Calculated properties

DFT (LDA) gives Bi4TeSe3 [R-3m] (-1% biaxial strain parallel to (0001)) a N(E) within ~0.2 eV of E_F of 0.553 states/eV per atom, an E_strain of 1.600 meV per atom and a mean in-plane stress σ_∥ (positive = tensile) of -0.794 GPa. vdW-DF-cx gives Mn4SeTe3 [P4mm] (in the Fe4SeTe3 lattice) a N(E) within ~0.2 eV of E_F of 0.817 states/eV per atom, a spin polarisation in the vicinity of the Fermi level of 66.57 % and a largest atomic spin magnetic moment of 1.659 μ_B.